Crystal	Space group	System	Theory	Remark	Result
(100)-oriented SnGeO₄ surface	Pmn2₁	7.7 Å film	DFT-PBE	-	ionization energy 6.44 eV
CdSnCl₄	C2/m	two-dimensional crystal, 1 layer	rev-vdW-DF2	-	ionization energy 6.95 eV
(010)-oriented Na₂ZnSnO₄ surface	C2/m	4.7 Å film	DFT-PBEsol	-	mean distance to the nearest neighbour 2.039 Å; distance between the film's outermost nuclei 3.592 Å; shortest distance between two atoms 1.892 Å
(001)-oriented rock salt AlN surface	-	10.1 Å film	rSCAN	doubtful: it includes the strain energy of another functional's geometry	surface energy 1.51 J/m2
WMoS₄	-	S_Mo× in a sheet, 36-atom cell	DFT-PBE	-	ionization energy 5.40 eV
Au₃NbSe₂S₂	Cmm2	-	PET-OMAD-S (machine-learned potential)	-	bulk modulus 38 GPa
GaAlN₂	Cm	v_N× (site 4 of 6), 36-atom cell, from the pure elements	DFT (LDA)	doubtful: it includes the strain energy of another functional's geometry	formation energy 6.67 eV
(11-20)-oriented ZnSnCTe surface	R3m	3.8 Å film	PET-MAD-S 1.6 (machine-learned potential)	-	surface energy 0.45 J/m2